First-principles data

cubic TiSnSrBaO6 (space group F-43m) by RPBE (remark: doubtful: the cell and its end members may not have kept one structure) → excess enthalpy over a mechanical mixture of Fm-3m Ba2SnTiO6 and Fm-3m Sr2SnTiO6 4.888 meV/atom